DFT results

Task: estimate the r²SCAN result for As2CaPd2 (I4/mmm, No. 139) (biaxial ε∥ = -4.5%, (001) plane) (remark: without LO-TO splitting).
Answer: highest phonon wavenumber at q = 0 (without LO–TO splitting) 241 cm⁻¹

Q: What does PET-OMat-S (machine-learned potential) give for TaNbO4 (Cmmm) (remark: without LO-TO splitting)?
A: The highest phonon wavenumber at q = 0 (without LO–TO splitting) is 664 cm⁻¹.